We ran r2SCAN meta-GGA on a RhAg12Au7Zn8(01-15) slab (space group #160) and found that its surface energy per unit area is 0.91 J/m2.